Calculations on the formation of GeH₃GeH₃ from GeH₄ and GeH₂ via gas-phase insertion with r2SCAN-D4//ωB97X-D3(BJ) (remark: the same calculation in ωB97M-V missed its lab check on activation energies; part of the path wasn't followed, so the barrier may be higher) yield an enthalpy of the singlet transition state relative to the separated reactants at 298 K of -58.2 kJ mol⁻¹.
Calculations on the gas-phase ligand exchange Rh(CH2CHCH2)3 + BCl3 → Rh(CH2CHCH2)2Cl + BCl2CH2CHCH2 with PBE0-D3(BJ)//ωB97X-D3(BJ) (remark: not checked against measurements) yield an enthalpy change at 298 K from the separated reactants to the singlet activated complex of step 1 of 2 of -15.5 kJ mol⁻¹.
With PW6B95-D3(BJ)//ωB97X-D3(BJ), we obtain for the gas-phase protolysis Ru(EtCp)(dmpd) + HCl → Ru(EtCp)Cl + Hdmpd (Hdmpd: 2,4-dimethyl-1,3-pentadiene, dmpd: 2,4-dimethylpentadienyl) (remark: the same calculation in ωB97M-V missed its lab check on activation energies) an enthalpy change at 298 K from the separated reactants to the singlet activated complex of step 2 of 2 of 40.7 kJ mol⁻¹.
Calculations on the gas-phase ligand exchange TaF5 + BCl3 → TaClF4 + BCl2F with CCSD(T)//ωB97X-D3(BJ) (remark: not checked against measurements; its basis overbinds saddles with such heavy atoms, so the barrier is probably too low) yield an enthalpy change at 298 K from the separated reactants to the singlet activated complex of step 2 of 2 of -30.2 kJ mol⁻¹.
Calculations on the vapor-phase conversion of SiF₄ and AlH(CH₃)₂ into SiHF₃ and Al(CH₃)₂F by exchange of ligands with ωB97M-V//ωB97X-D3(BJ) (remark: not checked against measurements) yield an enthalpy change at 298 K from the separated reactants to the singlet activated complex of step 2 of 2 of -21.5 kJ mol⁻¹.
With ωB97M-V//ωB97X-D3(BJ), we obtain for the gas-phase silylation Ru(MeCp)2 + SiH4 → Ru(MeCp)(SiH3) + MeCpH (MeCpH: 1-methylcyclopentadiene) (remark: not checked against measurements) an enthalpy change at 298 K from the separated reactants to the singlet activated complex of step 1 of 2 of 148.8 kJ mol⁻¹.
With PW6B95-D3(BJ)//ωB97X-D3(BJ) (ωB97X-V for some structures), we obtain for the gas-phase oxidative addition Ru(PhEt) + H2 → RuH2(PhEt) (PhEt: ethylbenzene) (remark: the same calculation in ωB97M-V missed its lab check on activation energies; DFT didn't confirm the whole path) an enthalpy of the activated complex at 298 K relative to the separated-reactant asymptote (triplet route, elementary step 2 of 2) of -51.7 kJ mol⁻¹.
With r2SCAN-D4//ωB97X-D3(BJ), we obtain for the gas-phase ligand exchange Ir(EtCp)(chd) + Al(CH3)3 → Ir(CH3)(chd) + Al(EtCp)(CH3)2 (chd: 1,3-cyclohexadiene) (remark: not checked against measurements) an enthalpy change at 298 K from the separated reactants to the singlet activated complex of step 2 of 2 of 69.2 kJ mol⁻¹.
Calculations on the exchange reaction TaCl₅(g) + Al(N(CH₃)₂)3(g) → Ta(N(CH₃)₂)Cl₄(g) + Al(N(CH₃)₂)2Cl(g) with r2SCAN-D4//ωB97X-D3(BJ) (remark: not checked against measurements; a lower saddle may exist) yield an enthalpy change at 298 K from the separated reactants to the singlet activated complex of step 2 of 2 of -64.1 kJ mol⁻¹.
Calculations on the gas-phase oxidative addition RhCl3 + H2 → RhH2Cl3 with r2SCAN-D4//ωB97X-D3(BJ) (remark: the same calculation in ωB97M-V missed its lab check on activation energies; a ground state's spin is unsure; one step's saddle wasn't found in DFT; a far lower saddle may exist) yield an enthalpy change at 298 K from the separated reactants to the singlet activated complex of step 2 of 2 of -5.2 kJ mol⁻¹.
With PBE0-D3(BJ)//ωB97X-D3(BJ), we obtain for the homogeneous gas reaction WO₂Cl₂ + HCHO → W(HCOO)(OH)Cl₂ (addition route) (remark: not checked against measurements; strong spin-orbit coupling is left out) an enthalpy change at 298 K from the separated reactants to the singlet activated complex of step 1 of 2 of 33.8 kJ mol⁻¹.
Calculations on the gas-phase oxidative addition Mo(CH2CHCH2)Cp(CO) + H2 → MoH2(CH2CHCH2)Cp(CO) with PW6B95-D3(BJ)//ωB97X-D3(BJ) (remark: the same calculation in ωB97M-V missed its lab check on activation energies) yield an enthalpy change at 298 K from the separated reactants to the singlet activated complex of step 2 of 2 of -76.4 kJ mol⁻¹.
With PBE0-D3(BJ)//ωB97X-D3(BJ), we obtain for the gas-phase ligand exchange Pt(MeCp)(CH3)3 + AlCl3 → Pt(CH3)3Cl + Al(MeCp)Cl2 (remark: not checked against measurements) an enthalpy change at 298 K from the separated reactants to the singlet activated complex of step 1 of 2 of -32.1 kJ mol⁻¹.
With r2SCAN-D4//ωB97X-D3(BJ), we obtain for the oxo-transfer reaction CuCl + N₂O → CuOCl + N₂ in the gas phase (remark: the same calculation in ωB97M-V missed its lab check on activation energies) an enthalpy of the activated complex at 298 K relative to the separated-reactant asymptote (triplet route, elementary step 2 of 2) of 100.8 kJ mol⁻¹.
With ωB97M-V//ωB97X-D3(BJ), we obtain for the vapor-phase conversion of SiBr₄ and AlH(CH₃)₂ into SiHBr₃ and Al(CH₃)₂Br by exchange of ligands (remark: not checked against measurements) an enthalpy change at 298 K from the separated reactants to the singlet activated complex of step 2 of 2 of -9.4 kJ mol⁻¹.
Calculations on the vapor-phase conversion of WOCl₄ and AlH(CH₃)₂ into WH(O)Cl₃ and Al(CH₃)₂Cl by exchange of ligands with ωB97M-V//ωB97X-D3(BJ) (remark: not checked against measurements; one step's saddle wasn't found in DFT) yield an enthalpy change at 298 K from the separated reactants to the singlet activated complex of step 2 of 2 of -95.5 kJ mol⁻¹.